Simulation summary

Task: estimate the MACE-MPA-0 (machine-learned potential) result for a (112̄0)-oriented surface of Sc₂AsSe (No. 166) (5.7 Å slab).
Answer: γ_surf 1.04 J m⁻²

Task: estimate the DFT-LDA result for the (110) surface of MgSc3Fe2 (P4/mmm) (11.0 Å film) (remark: doubtful: it includes the strain energy of another functional's geometry).
Answer: γ_surf 2.14 J m⁻²

Q: What does MACE-MPA-0 (machine-learned potential) give for a (0 1 0)-oriented surface of Li₃Cs₂Br₅ (No. 12) (6.5 Å slab)?
A: The γ_surf is 0.19 J m⁻².

Task: estimate the WC result for a (0 1 0)-oriented surface of SnMg₃SrN₄ (No. 8) (5.2 Å slab) (remark: doubtful: it includes the strain energy of another functional's geometry).
Answer: γ_surf 1.70 J m⁻²

Task: estimate the DFT (PBEsol) result for a (112̄0)-oriented surface of LaCa₂N₂ (No. 166) (5.5 Å slab).
Answer: γ_surf 1.07 J m⁻²

Task: estimate the DFT (PBEsol) result for a (1 0 1)-oriented surface of Rh₂Cr (No. 139) (12.9 Å slab).
Answer: γ_surf 2.81 J m⁻²

Task: estimate the DFT (PBEsol) result for a (0 0 1)-oriented surface of CoMn₂ (No. 141) (20.8 Å slab) (remark: not the ground state; doubtful).
Answer: γ_surf 3.02 J m⁻²

Task: estimate the DFT (PBEsol) result for the (101) surface of SmB2C2 (P4/mbm) (6.1 Å film).
Answer: γ_surf 1.97 J m⁻²

Q: What does r2SCAN meta-GGA give for a (112̄0)-oriented surface of In₃CuCo (No. 156) (6.6 Å slab)?
A: The γ_surf is 1.00 J m⁻².

Task: estimate the DFT (PBEsol) result for a (112̄0)-oriented surface of CoSrAsO₆ (No. 149) (4.9 Å slab).
Answer: γ_surf 0.65 J m⁻²

Q: What does HSE06 hybrid DFT give for a (1 0 0)-oriented surface of GaZn₂PN₄ (No. 82) (4.5 Å slab) (remark: doubtful: it includes the strain energy of another functional's geometry)?
A: The γ_surf is 2.44 J m⁻².

Q: What does r2SCAN meta-GGA give for a (1 1 0)-oriented surface of In₄CuPd₅ (No. 123) (9.1 Å slab)?
A: The γ_surf is 0.96 J m⁻².

Task: estimate the SevenNet-l3i5 (machine-learned potential) result for a (1 0 0)-oriented surface of ZrHf₂C₃ (No. 139) (9.8 Å slab).
Answer: γ_surf 2.98 J m⁻²

Q: What does r2SCAN+D3(BJ) give for a (1 0 0)-oriented surface of AlSc₂N₃ (No. 11) (5.3 Å slab)?
A: The γ_surf is 4.07 J m⁻².

Q: What does r2SCAN meta-GGA give for a (0001)-oriented surface of Ru₃Nb (No. 194) (8.7 Å slab)?
A: The γ_surf is 2.24 J m⁻².

Q: What does DFT (PBEsol) give for the (001) surface of TlCl (Fm-3m) (12.7 Å film)?
A: The γ_surf is 0.07 J m⁻².

Task: estimate the DFT (PBEsol) result for a (101̄0)-oriented surface of Al₅Co (No. 164) (7.3 Å slab).
Answer: γ_surf 1.25 J m⁻²

Q: What does HSE06 hybrid DFT give for a (1 1 0)-oriented surface of PtCo₄ (No. 87) (12.0 Å slab) (remark: doubtful: it includes the strain energy of another functional's geometry)?
A: The γ_surf is 1.90 J m⁻².

Task: estimate the HSE06 hybrid DFT result for a (1 1 0)-oriented surface of SnAuYCa (No. 216) (7.8 Å slab) (remark: doubtful: it includes the strain energy of another functional's geometry).
Answer: γ_surf 0.72 J m⁻²

Q: What does r2SCAN meta-GGA give for a (112̄0)-oriented surface of ULiO₃ (No. 161) (10.8 Å slab) (remark: doubtful: it includes the strain energy of another functional's geometry)?
A: The γ_surf is 1.13 J m⁻².

Task: estimate the MACE-MPA-0 (machine-learned potential) result for the (100) surface of BaPt2Ga2 (P4/nmm) (4.4 Å film).
Answer: γ_surf 0.64 J m⁻²

Task: estimate the DFT-LDA result for a (101̄1)-oriented surface of Sn₃Au₃In (No. 148) (13.1 Å slab) (remark: doubtful: it includes the strain energy of another functional's geometry).
Answer: γ_surf 0.61 J m⁻²

Q: What does DFT (PBEsol) give for a (1 0 0)-oriented surface of Zr₆C₂N (No. 136) (10.8 Å slab)?
A: The γ_surf is 2.52 J m⁻².

Q: What does r2SCAN+D3(BJ)-ATM give for a (0 1 0)-oriented surface of Cd₃MgTe₄ (No. 8) (4.6 Å slab) (remark: doubtful: it includes the strain energy of another functional's geometry)?
A: The γ_surf is 0.32 J m⁻².

Task: estimate the HSE06 hybrid DFT result for a (112̄0)-oriented surface of MoZnF₆ (No. 148) (10.4 Å slab) (remark: doubtful: it includes the strain energy of another functional's geometry).
Answer: γ_surf 0.55 J m⁻²

Task: estimate the BLYP result for a (1 0 0)-oriented surface of Au₂CaSr₂ (No. 127) (12.1 Å slab) (remark: doubtful: it includes the strain energy of another functional's geometry).
Answer: γ_surf 0.70 J m⁻²

Task: estimate the MACE-MPA-0 (machine-learned potential) result for a (1 0 0)-oriented surface of GaZnCa₆ (No. 139) (7.8 Å slab).
Answer: γ_surf 0.51 J m⁻²

Q: What does SevenNet-l3i5 (machine-learned potential) give for a (0 1 0)-oriented surface of TaCaBa₂O₆ (No. 12) (5.9 Å slab)?
A: The γ_surf is 0.89 J m⁻².

Task: estimate the HSE03 result for a (0 1 0)-oriented surface of VZrS₄ (No. 7) (18.1 Å slab) (remark: doubtful: it includes the strain energy of another functional's geometry).
Answer: γ_surf 0.83 J m⁻²

Q: What does HSE06 hybrid DFT give for the (110) surface of Sc5CoAg4 (P4/mmm) (9.2 Å film) (remark: doubtful: it includes the strain energy of another functional's geometry)?
A: The γ_surf is 1.30 J m⁻².

Task: estimate the r2SCAN+rVV10+SOC result for a (1 0 0)-oriented surface of Ga₂CuAsTe₂ (No. 119) (4.2 Å slab) (remark: doubtful: it includes the strain energy of another functional's geometry).
Answer: γ_surf 0.53 J m⁻²

Q: What does r2SCAN meta-GGA give for the (010) surface of Ti2ZnGe3 (Amm2) (7.3 Å film) (remark: doubtful: the cells may differ in a second way, such as a distortion that only some of them made, so their differences needn't come from the stated change)?
A: The γ_surf is 1.92 J m⁻².